Within r2SCAN meta-GGA, Sc7CoCl12 (R-3) is found to have a calculated widest gap near the Fermi level of 0.229 eV and a calculated gap between filled and empty levels of 0.229 eV.